Simulation summary

| compound | symmetry | functional | remark | magnetic moment [μB/atom] | experiment |
|---|---|---|---|---|---|
| cubic perovskite rubidium calcium hydride | - | DFT-PBE | - | 0.00 | - |
| Co1 Hf1 Sn1 | #216 | DFT (r2SCAN) | - | 0.00 | - |
| YbSb2O4Br | P4/mmm | DFT (r2SCAN) | the magnetic order is undecided | 0.00 | - |
| O10 P1 Pb1 V3 | #1 | r2SCAN+U | the magnetic order is undecided | 0.13 | - |
| Ba2 N1 Nb1 O3 | #63 | DFT (r2SCAN) | - | 0.00 | - |
| Br1 Cl1 K2 | #36 | HSEsol | - | 0.00 | - |
| Al1 Li2 Ni1 O4 | #74 | DFT (r2SCAN) | - | 0.17 | - |
| rhombohedral bismuth iron oxide | #161 | r2SCAN+U | - | 0.00 | BiFeO3 (perovskite): saturation moment per atom = 0.01 μB (in a saturating field, 5 K, weak ferromagnetism of canted antiferromagnet, epitaxial film, SQUID magnetometry) |
| Au1 I2 | #15 | DFT (r2SCAN) | - | 0.00 | - |
| Ni2 Si1 Sr1 | #59 | DFT (r2SCAN) | - | 0.00 | - |
| Na2FeO3 | P-3m1 | r2SCAN+U | - | 0.97 | - |
| Cs2ThF6 | P-3 | DFT (r2SCAN) | - | 0.00 | - |